* Σ75 (3 -4 0)/(2 -11 10) asymmetric GB (52.2°) of CsCl-type RuAl with Ru occupying Al sites, lowest arrangement found, 1.5 antisite atoms per nm²: RPBE (remark: not checked against measurements) total segregation energy divided by the number of antisite atoms (from substitutional sites in bulk RuAl, negative if bound) -0.63 eV